Simulation summary

[r2SCAN] V5Fe5Si6 (space group Amm2): V 3d contribution to N(E_F) in states per eV per V atom = 0.87, Fe 3d contribution to N(E_F) in states per eV per Fe atom = 0.69, Si 3p contribution to N(E_F) in states per eV per Si atom = 0.072
[r2SCAN] La₂Au₃ZnAl₄ (space group P4̄m2): ρλ product along the least favorable axis = 24.5 ×10⁻¹⁶ Ω m²
[r2SCAN] Sc₂CuAl₃ (space group R3̄m): magnitude of the Cu quadrupole coupling constant = 8.20 MHz, highest nuclear quadrupole resonance frequency of copper = 4.10 MHz, V_zz at the Al nucleus = 0.87 ×10²¹ V/m², quadrupole asymmetry parameter for aluminum = 0.63, magnitude of the Al quadrupole coupling constant = 3.09 MHz, highest nuclear quadrupole resonance frequency of aluminum = 0.868 MHz
[r2SCAN] MgInGa₂ (space group P4/mmm): n(In 5s) per atom summed over filled states = 1.2, centroid of the occupied In 5s PDOS (E_F = 0) = -5.34 eV, n(In 5p) per atom summed over filled states = 2.1, centroid of the occupied In 5p PDOS (E_F = 0) = -4.05 eV, n(Ga 4s) per atom summed over filled states = 1.4, centroid of the occupied Ga 4s PDOS (E_F = 0) = -5.49 eV
[r2SCAN+rVV10 shifted to the HSE06 gap] ordered Hg₀.₅Zn₀.₅Te (space group Pna2₁): refractive index along the a axis at 589 nm = 3.30, b-axis refractive index at 589 nm = 3.37, refractive index for 589 nm light polarised parallel to the c-axis = 3.36
[r2SCAN] Ba5Au2Zn5 (space group C2/m): DOS at the Fermi level (SOC included) = 0.65 per eV per atom
[r2SCAN] AgAlGe₂O₆ (space group C2/c): linear pressure coefficient of E_g = -44.6 meV/GPa, calculated volume deformation potential of the band gap a_V = 2.11 eV, bulk modulus of elasticity = 47.3 GPa
[r2SCAN] MgGa₂Al₃ (space group C2/m): average Bader charge of Mg = 1.53 e, average Bader charge of Ga = -1.16 e, average Bader charge of Al = 0.26 e